Calculated properties

DFT (r2SCAN) predicts that PbO2 (Pnma) (+3% uniaxial strain along [010], other dimensions held) has an average distance from each atom to its closest neighbor of 2.209 Å, a shortest center-to-vertex distance in the Pb coordination polyhedron of 2.203 Å and a maximum distance from Pb to its first-shell neighbors of 2.356 Å.

DFT (r2SCAN) gives Sr2MgCd3 (Cm) (on the lattice of Sr2MgAl3) an average distance from each atom to its closest neighbor of 3.010 Å and a mean bond length between the Cd site and its 4 nearest neighbours of 2.884 Å.

DFT (r2SCAN) predicts that Al2Sr6O (Fm-3m, #225) (on the lattice of Sr6In2O) has an average distance from each atom to its closest neighbor of 2.841 Å and a mean bond length between the Al site and its 12 nearest neighbours of 3.776 Å.

DFT (r2SCAN) gives Hg3ZnSe3Te (Pm) (on the lattice of Cd3ZnSe3Te) an average distance from each atom to its closest neighbor of 2.576 Å and a mean bond length between the Hg site and its 4 nearest neighbours of 2.693 Å.

DFT (r2SCAN) gives CoTaTi2 (Ama2, #40) (on the lattice of Ti2TaIr) an average distance from each atom to its closest neighbor of 2.581 Å and a mean bond length between the Co site and its 12 nearest neighbours of 2.821 Å.

DFT (r2SCAN) predicts that Ga4PAsSb2 (Cm) (+6.75% shear strain between [001] and [010]) has an average distance from each atom to its closest neighbor of 2.452 Å, a shortest center-to-vertex distance in the P coordination polyhedron of 2.358 Å and a maximum distance from P to its first-shell neighbors of 2.519 Å.

DFT-PBEsol predicts that Ga2CdHf (P4/mmm, #123) (on the lattice of HfZnGa2) has an average distance from each atom to its closest neighbor of 2.822 Å and a mean bond length between the Cd site and its 12 nearest neighbours of 2.832 Å.

DFT (r2SCAN) gives Ag2SrBaPSb (Imm2, #44) (on the lattice of BaSrAg2AsSb) an average distance from each atom to its closest neighbor of 2.945 Å and a mean bond length between the P site and its 3 nearest neighbours of 2.720 Å.

DFT-PBEsol gives AgHgF5 (C2/m) (on the lattice of CuHgF5) an average distance from each atom to its closest neighbor of 2.031 Å and a mean bond length between the Ag site and its 6 nearest neighbours of 2.021 Å.

DFT (r2SCAN) gives RuCr8 (I4/mmm, #139) (+3% biaxial strain in the (001) plane, other dimensions held) an average distance from each atom to its closest neighbor of 2.454 Å, a shortest center-to-vertex distance in the Ru coordination polyhedron of 2.585 Å and a maximum distance from Ru to its first-shell neighbors of 2.955 Å.

DFT (r2SCAN) gives NbRu3 (I4/mmm) (on the lattice of NbAl3) an average distance from each atom to its closest neighbor of 2.709 Å and a mean bond length between the Ru site and its 12 nearest neighbours of 2.819 Å.

r2SCAN+rVV10 predicts that PbS2 (lead(IV) sulfide) (P6_3mc, #186) (on the lattice of SnS2) has an average distance from each atom to its closest neighbor of 2.644 Å and a mean bond length between the Pb site and its 6 nearest neighbours of 2.645 Å.

r2SCAN+D3(BJ) gives Sc2In4Te3S5 (Pm) (+1.5% shear strain between [100] and [010]) an average distance from each atom to its closest neighbor of 2.570 Å, a shortest center-to-vertex distance in the Sc coordination polyhedron of 2.501 Å and a maximum distance from Sc to its first-shell neighbors of 2.997 Å.

DFT (r2SCAN) predicts that ZrTe (zirconium monotelluride) (P6_3/mmc, #194) (on the lattice of TiTe) has an average distance from each atom to its closest neighbor of 2.792 Å and a mean bond length between the Zr site and its 6 nearest neighbours of 2.792 Å.

DFT (r2SCAN) predicts that PtNiPdSi2 (Pmc2_1, #26) (+2.4% biaxial strain in the (100) plane, other dimensions held) has an average distance from each atom to its closest neighbor of 2.416 Å, a shortest center-to-vertex distance in the Si coordination polyhedron of 2.382 Å and a maximum distance from Si to its first-shell neighbors of 3.110 Å.

DFT (r2SCAN) predicts that Mn6MgSe5Te2 (R3m, #160) (on the lattice of MgZn6Se5Te2) has an average distance from each atom to its closest neighbor of 2.516 Å and a mean bond length between the Mn site and its 4 nearest neighbours of 2.523 Å.

DFT (r2SCAN) gives HfVO4 (P-421m) (on the lattice of HfNbO4) an average distance from each atom to its closest neighbor of 1.943 Å and a mean bond length between the V site and its 6 nearest neighbours of 2.011 Å.

DFT-PBEsol gives PtCu2Ti (P4/mmm, #123) (on the lattice of TiRu2Pt) an average distance from each atom to its closest neighbor of 2.696 Å and a mean bond length between the Cu site and its 12 nearest neighbours of 2.707 Å.

r2SCAN+D3(BJ) gives tetragonal tin monoxide (+2.4% uniaxial strain along [110], other dimensions held) an average distance from each atom to its closest neighbor of 2.229 Å, a shortest center-to-vertex distance in the O coordination polyhedron of 2.229 Å and a maximum distance from O to its first-shell neighbors of 2.229 Å.

DFT (r2SCAN) gives Cs2Te3 (Cmc21) (+2% uniaxial strain along [100], other dimensions held) an average distance from each atom to its closest neighbor of 3.225 Å, a shortest center-to-vertex distance in the Cs coordination polyhedron of 3.851 Å and a maximum distance from Cs to its first-shell neighbors of 4.141 Å.

DFT (r2SCAN) gives HgCd2MgSTe3 (Pm, #6) (on the lattice of MgZn2HgSTe3) an average distance from each atom to its closest neighbor of 2.589 Å and an average distance from the Cd site to its first coordination shell of 2.669 Å.

r2SCAN+D3(BJ) predicts that SnSe2 (R-3m) (on the lattice of SnS2) has an average distance from each atom to its closest neighbor of 2.656 Å and a mean bond length between the Se site and its 3 nearest neighbours of 2.656 Å.

hybrid DFT (HSE06) gives Sn2RbCsO3 (R-3m, #166) (+1.2% shear strain between [1-100] and [0001]) an average distance from each atom to its closest neighbor of 2.365 Å, a shortest center-to-vertex distance in the O coordination polyhedron of 2.049 Å and a maximum distance from O to its first-shell neighbors of 2.052 Å.

DFT (r2SCAN) predicts that Ag3NiO6 (Cmmm, #65) (on the lattice of NiCu3O6) has an average distance from each atom to its closest neighbor of 1.885 Å and a mean bond length between the Ag site and its 4 nearest neighbours of 1.916 Å.